DFT results

PBE0-D3(BJ) gives the gas-phase reaction ScCl2(NCO) → ScCl2 + NCO a Sc-N distance to the leaving ligand in the reactant of 1.963 Å, a total Wiberg-Mayer bond order to the leaving ligand of 0.79, a relaxed force constant of the bond that breaks of 289 N/m, a Bader charge on the leaving ligand in the reactant of -0.69 e and an electronic dissociation energy to unrelaxed fragments of 507 kJ/mol.
PBE0-D3(BJ) predicts that the gas-phase reaction ScCp2(NEtMe) → ScCp2 + NEtMe has a Sc-N distance to the leaving ligand in the reactant of 2.041 Å, a total Wiberg-Mayer bond order to the leaving ligand of 0.89, a relaxed force constant of the bond that breaks of 217 N/m, a Bader charge on the leaving ligand in the reactant of -0.63 e and an electronic dissociation energy to unrelaxed fragments of 348 kJ/mol.